DFT results

With DFT-r2SCAN, we obtain for double perovskite LiO6ReSr2 (I4/m, tetragonal) a density of 6.33 g/cm^3 and an E_coh of 5.55 eV per atom.
With r2SCAN+U, we obtain for Ba2BiCoO6 (I4/mmm, tetragonal) a density of 7.50 g/cm^3 and an E_hull (compound itself excluded from the hull) of 15 meV atom⁻¹.
With DFT-PBE, we obtain for ordered CdI1.6Br0.4 (I-4, tetragonal) a net magnetic moment μ of 0.00 Bohr magnetons per atom.
With DFT-PBE, we obtain for N2O3P2Sr (Cm, monoclinic) a net magnetic moment μ of 0.00 Bohr magnetons per atom.
With r2SCAN+U, we obtain for Fe5O12Rh3 (P1, triclinic) a mean atomic volume of 10.4 Å3/atom.
Calculations on CaF6K2Pd (R-3, rhombohedral) with DFT-r2SCAN yield a ΔEf of -2.90 eV per atom.
Calculations on CuS2TlZn (I-4m2, tetragonal) with DFT-r2SCAN yield a theoretical lowest direct bandgap of 1.19 eV.
Calculations on LaLu3O6 (Pmc21) with DFT-r2SCAN yield a density of 9.10 g/cm^3, an E_hull (compound itself excluded from the hull) of 71 meV atom⁻¹ and an E_coh of 7.15 eV per atom.
Calculations on BKS6Si2 (P1, triclinic) with DFT-r2SCAN yield a ΔEf of -0.82 eV per atom.
Calculations on MnF4 (P-1) with r2SCAN+U yield a density of 3.73 g/cm^3 and an E_hull (compound itself excluded from the hull) of 51 meV atom⁻¹.
With DFT-r2SCAN, we obtain for F3K (R-3m, rhombohedral) a ΔEf of -1.52 eV per atom.
Calculations on CoSb2-type P2Rh with r2SCAN+rVV10 yield a shear modulus G of 120 GPa and a Young's modulus E of 297 GPa.